Simulation summary

Formula & Space group & System & Method & Remark & Formation energy [eV] \\
\hline
Y₄Rh₃Bi₈ & #115 & neutral rhodium-on-bismuth antisite (Rh_{Bi}) (site 3 of 4), 30-atom supercell, referenced to the pure elements & PBEsol & doubtful & 2.07 \\